{"formula": "Ba2InGaS5", "sg": "Cmc21", "xc": "r²SCAN+SOC", "intrinsic Seebeck coefficient along the a axis at 900 K [μV/K]": -947, "thermopower S (undoped, b direction, 900 K) [μV/K]": 778, "Seebeck coefficient along c at zero doping and T = 900 K [μV/K]": -554}
{"formula": "Cs2Te5", "sg": "Cmcm", "xc": "r²SCAN+rVV10 shifted to the HSE06 gap", "direct optical absorption coefficient α at λ = 589 nm [per μm]": 25}
{"formula": "LaIrF7", "sg": "P21/c", "case": "193Ir Mössbauer spectrum", "xc": "r²SCAN", "Mössbauer quadrupole splitting of iridium [mm/s]": -6.72, "Ir-site Vzz [×10²¹ V/m²]": -43.6, "EFG asymmetry parameter η at the Ir site": 0.04}
{"formula": "Ir2ZnIn2", "sg": "C2/c", "xc": "r²SCAN", "Ir-site Vzz [×10²¹ V/m²]": -32.6, "EFG asymmetry parameter η at the Ir site": 0.09, "magnitude of CQ(Ir) [MHz]": 643, "highest Ir NQR frequency [MHz]": 322}
{"formula": "Ru2Si", "sg": "Pnma", "case": "neutral Si vacancy defect (Vac_{Si}), Si-rich", "xc": "r²SCAN", "remark": "ends as Ru on Si's site beside a vacancy of Ru", "formation energy [eV]": 3.2}
{"formula": "ordered Cs1.5K0.5OsO4", "sg": "P-3m1", "xc": "r²SCAN", "magnitude of CQ(Os) [MHz]": 33.8, "highest Os NQR frequency [MHz]": 16.9}
{"formula": "MnPt5Cu2", "sg": "I4/mmm", "xc": "r²SCAN+SOC", "m_orb(Mn) for M ∥ c [Bohr magnetons]": 0.026, "orbital moment of Mn for a-axis magnetisation [Bohr magnetons]": 0.029, "orbital moment of Cu for a-axis magnetisation [Bohr magnetons]": -0.007}
{"formula": "MgIr4Zn2Ge", "sg": "P4/mmm", "xc": "r²SCAN", "Ir-site Vzz [×10²¹ V/m²]": -4.47, "EFG asymmetry parameter η at the Ir site": 0.86}
{"formula": "MgAg2Au", "sg": "P4/mmm", "xc": "r²SCAN", "Au-site Vzz [×10²¹ V/m²]": -8.58, "EFG asymmetry parameter η at the Au site": 0.00, "magnitude of CQ(Au) [MHz]": 114, "highest Au NQR frequency [MHz]": 56.8}
{"formula": "Ba2ZnGa", "sg": "R3m", "xc": "r²SCAN+rVV10", "Zn-site Vzz [×10²¹ V/m²]": 9.24, "EFG asymmetry parameter η at the Zn site": 0.03, "magnitude of CQ(Zn) [MHz]": 27.2, "highest Zn NQR frequency [MHz]": 8.17, "Ga-site Vzz [×10²¹ V/m²]": 1.36, "EFG asymmetry parameter η at the Ga site": 0.31}
{"formula": "Fm-3m PbS(100) on I4/mmm Ca4As2O(001)", "xc": "r²SCAN+rVV10 with HSE06 band edges", "remark": "this method missed its lab check", "CBO (PbS relative to Ca4As2O) [eV]": -1.17}
{"formula": "Pbcn Mo2C(010) on F-43m InP(110)", "xc": "r²SCAN+rVV10", "remark": "this method failed a lab check: work of separation", "interfacial work of separation [J m⁻²]": 2.34}
{"formula": "LiPu2N3", "sg": "Immm", "xc": "r²SCAN", "ΔEf [eV per atom]": -1.3}
{"formula": "Mn3NiPt12", "sg": "P4/mmm", "xc": "r²SCAN+SOC", "m_orb(Ni) for M ∥ c [Bohr magnetons]": 0.044, "orbital moment of Ni for a-axis magnetisation [Bohr magnetons]": 0.048}
{"formula": "AgAuZn5", "sg": "Imma", "case": "Mössbauer hyperfine parameters of 197Au", "xc": "r²SCAN", "Mössbauer quadrupole splitting of gold [mm/s]": 0.67, "Au-site Vzz [×10²¹ V/m²]": 5.96, "EFG asymmetry parameter η at the Au site": 0.64}
{"formula": "Nb4AuC2O", "sg": "P-6m2", "xc": "r²SCAN", "Au-site Vzz [×10²¹ V/m²]": -33.8, "EFG asymmetry parameter η at the Au site": 0.00, "magnitude of CQ(Au) [MHz]": 448, "highest Au NQR frequency [MHz]": 224}